Calculated properties

We ran DFT (LDA) on orthorhombic La3 S4 Sc1 (space group Cmmm) and found that its DOS within ~0.2 eV of EF is 0.569 states/eV per atom.
We ran r2SCAN+D3(BJ)+SOC on rhombohedral Se2 Te5 Zn7 (space group R3m) (remark: doubtful: it includes the strain energy of another functional's geometry) and found that its formation energy is -0.58 eV atom⁻¹.
We ran DD-PBE0 on LiRuF6 (space group P312) (+2% biaxial strain in the (11-20) plane) and found that its theoretical energy band gap is 6.19 eV.
We ran DFT-PBEsol on BaSrPdAl (space group R3m) and found that its lowest zone-center optical phonon frequency (negative if imaginary) is 54.04 1/cm, its phonon-limited basal-plane resistivity at 300 K is 54.89 uOhm cm, its 300 K lattice-scattering resistivity along c is 76.36 uOhm cm, its EPC constant λ is 0.493 and its conduction-electron mean free path at 300 K is 3.786 nm.
We ran DFT-HSE06 on monoclinic Hg2 Mg1 Se2 Te1 (space group Cm) and found that its theoretical energy band gap is 0.80 eV.
We ran PET-OMAD-S (machine-learned potential) on tetragonal Mo1 Nb2 (space group I4/mmm) and found that its second-order elastic constant C44 is 41.53 GPa, its Hill-averaged Poisson ratio is 0.365, its longitudinal sound speed in the polycrystalline material is 5.189 km s⁻¹, its transverse elastic wave velocity in the polycrystal is 2.396 km s⁻¹ and its θD from elastic constants is 314.1 K.
When orthorhombic B4 Hf1 V1 (space group Pmmm) (superlattice period 1 + 1) is calculated with DFT-PBEsol, the formation energy is -0.87 eV atom⁻¹.
We ran SOGGA11 on monoclinic As3 Ga1 In3 Sb1 (space group Pm) (uniaxial [001] strain of -1.5%) (remark: without LO-TO splitting) and found that its highest-frequency Γ mode without LO–TO splitting is 243 1/cm.
We ran SG4 on tetragonal Al1 As2 Ga2 P1 (space group I4̄m2) (uniaxial ε_[100] = +3%, ε⊥ = 0) (remark: doubtful) and found that its one-third of the trace of the high-frequency dielectric tensor is 11.83 and its long-wavelength refractive index n∞ averaged over polarisation directions is 3.440.
We ran DFT-PBEsol on tetragonal As1 Bi1 Ga2 (space group I4̄2d) (keeping the Al₂AsBi lattice) and found that its theoretical energy band gap is 0.00 eV.
When rhombohedral Au2 Br6 Ru1 (space group R3̄) (keeping the Ag₂RuBr₆ lattice) is calculated with DFT-PBEsol, the DOS within ~0.2 eV of EF is 1.124 states/eV per atom, the spin polarisation in the vicinity of the Fermi level is -5.29 % and the highest spin moment of any atom is 0.313 μ_B.
We ran optB88-vdW on TaNbW2 (space group Fm-3m) and found that its second-order elastic constant C44 is 68.96 GPa, its Hill-averaged Poisson ratio is 0.352, its longitudinal sound speed in the polycrystalline material is 4.734 km s⁻¹, its transverse elastic wave velocity in the polycrystal is 2.261 km s⁻¹ and its θD from elastic constants is 294.6 K.